First-principles data

crystal, symmetry, case, method, remark, result
tetragonal MgF2, -, hydrogen at an interstitial site, hybrid DFT (HSE06), -, upper limit of the stable charge-state range 1 e; lowest stable charge state q -1 e
α-SnO, -, nitrogen at an interstitial site, DD-RSH-CAM, a further charge may be stable; a lower state may be missing; this method missed its lab check, upper limit of the stable charge-state range 0.00 e; lowest stable charge state q -1 e
diamond cubic Si, Fd-3m, Cl on Si's site, DD-RSH-CAM, a charge may not be stable, upper limit of the stable charge-state range 2 e
HfO2, Pca21, Nb on Hf's site, DD-RSH-CAM, this method missed its lab check, upper limit of the stable charge-state range 1 e
h-BN, P63/mmc, Li on B's site, DD-RSH-CAM, -, upper limit of the stable charge-state range 0.00 e; lowest stable charge state q -2 e
GeSi3, P-4m2, "titanium at an interstitial site, an ordered alloy", hybrid DFT (HSE06), a lower state may be missing; a charge may not be stable; a further charge may be stable; this method missed its lab check, upper limit of the stable charge-state range 2 e
orthorhombic SrBi2Ta2O9, Cmc21, niobium replacing bismuth, r2SCAN with HSE06 band edges, a further charge may be stable, upper limit of the stable charge-state range 2 e; lowest stable charge state q 0.00 e
alpha-MoO3, -, potassium at an interstitial site, hybrid DFT (HSE06), a lower state may be missing; a further charge may be stable; this method missed its lab check, upper limit of the stable charge-state range 1 e; lowest stable charge state q 0.00 e
MgO, Fm-3m, selenium replacing oxygen, hybrid DFT (HSE06), a further charge may be stable; the carriers may be the host's own; a charge may not be stable, upper limit of the stable charge-state range 4 e
alpha-AlF3, -, oxygen replacing fluorine, r2SCAN with HSE06 band edges, this method missed its lab check, upper limit of the stable charge-state range 1 e; lowest stable charge state q -1 e
GaAl7N8, Cm, "magnesium replacing gallium, an ordered alloy", hybrid DFT (HSE06), a further charge may be stable; not checked against measurements, upper limit of the stable charge-state range 0.00 e; lowest stable charge state q -1 e
zinc-blende AlP, F-43m, sodium at an interstitial site, hybrid DFT (HSE06), a lower state may be missing; this method missed its lab check, upper limit of the stable charge-state range 1 e; lowest stable charge state q 0.00 e
Zn2SnO4, P4122, magnesium at an interstitial site, hybrid DFT (HSE06), a further charge may be stable; a lower state may be missing; the guest may have taken a host atom's site; this method missed its lab check, upper limit of the stable charge-state range 2 e
In3AlAs4, P-43m, "magnesium replacing indium, an ordered alloy", DD-RSH-CAM, this method missed its lab check, upper limit of the stable charge-state range 0.00 e; lowest stable charge state q -1 e
zinc-blende ZnSe, -, antimony replacing zinc, r2SCAN with HSE06 band edges, a further charge may be stable, upper limit of the stable charge-state range 2 e
MgAl2O4 spinel, -, nitrogen at an interstitial site, DD-RSH-CAM, a lower state may be missing; a further charge may be stable; this method missed its lab check, upper limit of the stable charge-state range 3 e; lowest stable charge state q -3 e
2H-MoSe2, P63/mmc, Nb on Mo's site, hybrid DFT (HSE06), this method missed its lab check, upper limit of the stable charge-state range 0.00 e; lowest stable charge state q -1 e
zinc-blende ZnTe, -, carbon at an interstitial site, DD-RSH-CAM, a lower state may be missing; a charge may not be stable; this method missed its lab check, upper limit of the stable charge-state range 2 e
bixbyite Y2O3, -, boron replacing oxygen, hybrid DFT (HSE06), a further charge may be stable, upper limit of the stable charge-state range 5 e
ZnInGaO4, R3m, argon at an interstitial site, r2SCAN with HSE06 band edges, the carriers may be the host's own; a lower state may be missing, upper limit of the stable charge-state range 2 e; lowest stable charge state q 0.00 e
adatom of H on free-standing monolayer WS2 (2H) under 2% biaxial compression, -, -, hybrid DFT (HSE06), -, largest stable q (signed) 1 e; minimum stable defect charge q_min -1 e
rutile TiO2, P42/mnm, Be on Ti's site, r2SCAN with HSE06 band edges, -, upper limit of the stable charge-state range 2 e; lowest stable charge state q -2 e
HfZrO4, P21, "yttrium replacing zirconium, an ordered alloy", DD-RSH-CAM, this method missed its lab check, upper limit of the stable charge-state range 1 e; lowest stable charge state q -1 e
zinc-blende GeSi, F-43m, interstitial Mn, r2SCAN with HSE06 band edges, a lower state may be missing; a charge may not be stable, upper limit of the stable charge-state range 2 e
alpha-BeO, -, chlorine replacing oxygen, DD-RSH-CAM, this method missed its lab check, upper limit of the stable charge-state range 1 e; lowest stable charge state q -1 e
sinoite (Si2ON2), -, phosphorus replacing silicon, hybrid DFT (HSE06), this method missed its lab check, upper limit of the stable charge-state range 1 e; lowest stable charge state q -1 e
hexagonal La2O3, -, fluorine at an interstitial site, r2SCAN with HSE06 band edges, a lower state may be missing; the guest may have taken a host atom's site, upper limit of the stable charge-state range 1 e
alpha-Si3N4, -, "hafnium replacing silicon, on the 6c site with 4 N neighbours at a mean 1.74 Å", r2SCAN with HSE06 band edges, a further charge may be stable, upper limit of the stable charge-state range 0.00 e
α-Al2O3, R-3c, potassium at an interstitial site, r2SCAN with HSE06 band edges, a lower state may be missing; a further charge may be stable, upper limit of the stable charge-state range 1 e; lowest stable charge state q 0.00 e
anosovite-type Ta3N5, -, boron at an interstitial site, r2SCAN with HSE06 band edges, a lower state may be missing, upper limit of the stable charge-state range 3 e; lowest stable charge state q 0.00 e
zinc-blende AlAs, -, nickel at an interstitial site, DD-RSH-CAM, a lower state may be missing; a further charge may be stable; this method missed its lab check, upper limit of the stable charge-state range 2 e; lowest stable charge state q 0.00 e
4H-SiC, P63mc, argon at an interstitial site, DD-RSH-CAM, the carriers may be the host's own; a lower state may be missing; this method missed its lab check, upper limit of the stable charge-state range 2 e; lowest stable charge state q 0.00 e